Calculated properties

## Pd(100) exposed to Au at a flux of 0.2 ML/s at 350 K
PBE barriers and bonds in kinetic Monte Carlo results
log₁₀ of the island number density in cm⁻²: 12.59
bare area fraction of the seed at θ = 1 ML: 3.59 %